Simulation summary

| formula | symmetry | system | method | result | experimental value |
|---|---|---|---|---|---|
| Pt6ZnSn | P4/mmm | - | DFT (PBE) | density of electronic states g(E) within roughly 0.2 eV on either side of the Fermi level 0.727 states/eV per atom | - |
| BiNaSeTe | P3m1, #156 | 50% unlike-species pairs, P3m1 ordering | DFT-LDA | theoretical band gap Eg 0.6 eV | - |
| Cd2HgS3 | P6_3mc, #186 | - | RPBE | theoretical direct band gap 0.702 eV | - |
| O10Sn3Ti2 | P4_2/mnm, #136 | - | DFT (PBEsol) | hole effective mass (harmonic mean over directions) 1.617 m_e | - |
| Ba3Sn2 | P43212 | -1% uniaxial strain along [001] | DFT-LDA | cell volume per atom 37 Å^3/atom | - |
| As2PbSe2Te2 | R-3m, #166 | - | r²SCAN+rVV10 | theoretical direct band gap 0.537 eV | - |
| praseodymium(III) oxide (Pr2O3) | P-3m1, #164 | - | DFT (PBEsol) | ΔEf -3.4 eV/atom | formation enthalpy = -436.3 kcal/mol (La2O3 type, 298 K) |
| P4Ta2VW | P3m1, #156 | - | DFT (r2SCAN) | density of electronic states g(E) within roughly 0.2 eV on either side of the Fermi level 0.307 states/eV per atom | - |